Calculated properties

[r²SCAN+rVV10] Hf₂Se (dihafnium selenide) (P-3m1): average volume per atom = 20.7 Å³ per atom